{"formula": "hexagonal BN", "case": "carbon dopant on a nitrogen site (C_N), at the measured lattice, charge 0, spin 1/2, about D3h symmetry, nucleus: B with 3 N at 1.45 Å, 3.32 Å from the atom with the most spin, mean of 2 alike", "xc": "r²SCAN on HSE06 geometries", "quadrupole coupling eQVzz/h of ¹¹B [MHz]": 3.75, "net spin on the atom (in its Voronoi cell) [electrons]": 0.004}